Calculated properties

We ran DFT-r2SCAN on tetragonal Ru2NbY [#123] and found that its DOS at EF is 0.41 per eV per atom.
We ran r²SCAN+rVV10 on Ca2PdGa [R3m] and found that its DOS at EF is 0.69 per eV per atom.
When monoclinic Au2Pd8Fe [#12] is calculated with DFT-r2SCAN, the DOS at EF is 0.72 per eV per atom.
When tetragonal Zn5Sc4Ca [#123] is calculated with DFT-r2SCAN, the DOS at EF is 0.69 per eV per atom.
When orthorhombic AlFeZr [#38] is calculated with DFT-r2SCAN, the DOS at EF is 0.64 per eV per atom.
We ran DFT-r2SCAN on Pt15ZnSn4 [P4/mmm] and found that its DOS at EF is 0.43 per eV per atom.
When monoclinic Ga2Zn4Ag5 [#12] is calculated with DFT-r2SCAN, the DOS at EF is 0.24 per eV per atom.
When tetragonal GaZn4Sc5 [#123] is calculated with DFT-r2SCAN, the DOS at EF is 0.70 per eV per atom.
When tetragonal Pt4Pd3Ru [#139] is calculated with DFT-r2SCAN, the DOS at EF is 1.34 per eV per atom.
When monoclinic AuBa2P2 [#12] is calculated with r²SCAN+rVV10, the DOS at EF is 0.034 per eV per atom.
When monoclinic Al4Au2Sr3 [#12] is calculated with DFT-r2SCAN, the DOS at EF is 0.48 per eV per atom.
We ran DFT-r2SCAN on Fe4Co5 [I4/mmm] and found that its DOS at EF is 0.60 per eV per atom.
We ran DFT-r2SCAN on La4N3F [Cmmm] and found that its DOS at EF is 0.34 per eV per atom.
When tetragonal GaAg2SrS4 [#121] is calculated with DFT-r2SCAN, the DOS at EF is 0.42 per eV per atom.
We ran DFT-r2SCAN on Y6CuAl2 [P42/mnm] and found that its DOS at EF is 0.91 per eV per atom.
We ran r²SCAN+rVV10 on Cu5Si2Te7 [C2] and found that its DOS at EF is 0.32 per eV per atom.
When CeCu2Zn3 [P6/mmm] is calculated with DFT-r2SCAN, the DOS at EF is 0.65 per eV per atom.
We ran DFT-r2SCAN on trigonal PtCaSbO6 [#163] and found that its DOS at EF is 0.49 per eV per atom.
When tetragonal Rh2CoNb [#123] is calculated with DFT-r2SCAN, the DOS at EF is 0.39 per eV per atom.
When PdTi3Te6 [R-3] is calculated with DFT-r2SCAN, the DOS at EF is 0.48 per eV per atom.
When orthorhombic AlCr3B4 [#47] is calculated with DFT-r2SCAN, the DOS at EF is 0.20 per eV per atom.
We ran DFT-r2SCAN on antiperovskite Fe3SnN [Pm-3m] and found that its DOS at EF is 0.58 per eV per atom.
We ran DFT-r2SCAN on Au4ZnAl [C2/c] and found that its DOS at EF is 0.26 per eV per atom.
When tetragonal ZnRh3Ni4 [#139] is calculated with DFT-r2SCAN, the DOS at EF is 0.83 per eV per atom.